Computed values

clean copper (111) versus OH-terminated amorphous SiO2 (4.1 OH/nm²), initial uptake of hydridodimethylaluminium with no inhibitor, precursor pressure at the surface 10 Pa
functional: transition-state theory on rev-vdW-DF2//r2SCAN+rVV10 (no better than guessing on published processes)
remark: this method missed its lab check on sticking probabilities; first steps on ideal surfaces, not a film's selectivity; one patch of a glass that a learned potential made; the slab has a lower form; this approach missed its lab check on selectivity; uptake on Cu(111) may be too high
log10 of the uptake rate on Cu(111) over that on SiO2 (150 °C): 0.0
log10 of the uptake rate on Cu(111) over that on SiO2 (250 °C): 0.0
log10 of the uptake rate on Cu(111) over that on SiO2 (350 °C): 0.0